DFT results

1. the reaction HCOOH* → COOH* + H* on Mo(110) precovered with 2.3 acac per nm², 1.75 nm² cell, acac: acetylacetonate: r²SCAN+rVV10//rev-vdW-DF2 (remark: the same calculation in rev-vdW-DF2 missed its lab check on clean surfaces' barriers; the layer has a lower arrangement that the search missed; any barrier to entering the layer is left out; the saddle is mainly another motion than the bond's breaking) energy of the transition state relative to the gas-phase reactant -1.21 eV
2. Ru(acac)2(CO)2* → Ru(acac)(CO)2* + acac* on Ru(0001) with 5.0 O nm⁻² preadsorbed, 1.59 nm² cell, acac: acetylacetonate: RPBE//rev-vdW-DF2 (remark: a lower path may have been missed; any barrier to entering the layer is left out; DFT didn't follow the whole path) energy of the transition state relative to the gas-phase reactant 1.55 eV